First-principles data

compound & system & functional & remark & initial-state part of the C 1s shift (relative to C bonded to 3 H and N in gaseous Hf(NMe2)4, a mean over 8 such atoms) [eV] \\
\hline
hydroxylated (0001) surface of hexagonal La$_{2}$O$_{3}$ with 10.0 OH groups per nm² & C atom (in C4H12HfN2; bonded to 3 H and N; one of 4 alike) of the adsorbed product of the step O-H* + O-Hf(NMe2)3* → (O)2Hf(NMe2)2* + HNMe2 (earlier: Hf(NMe2)4 binds at O-H and loses NMe2 as HNMe2), surface coverage 0.83 nm⁻² & r²SCAN ΔSCF on r²SCAN+rVV10 geometries & not checked against measurements; one of several forms of this termination; the surface is metastable, as it has a lower form; the product may have lower forms & -0.86 \\